Computed values

tetragonal Ga1 Hg2 Na1 S4 (I-42m)
functional: DFT (r2SCAN)
average volume per atom: 24.5 A^3/atom

orthorhombic Al2 Ir3 Mn3 Ta3 Tl1 (Imm2)
functional: HISS
hole effective mass m_h* harmonically averaged over directions: 0.408 mₑ
ΔH_mix relative to TaMnIrAl (F-43m) and TaMnIrTl (F-43m): 9.005 meV per atom